ErFe2Al [P63/mmc] by r2SCAN meta-GGA (remark: 4f levels left out) -> calculated bandgap 0.0 eV
Sc3Se2S2 [C2/m] by r2SCAN meta-GGA -> phonon-limited resistivity along the most conductive direction at 300 K 25.58 μΩ-cm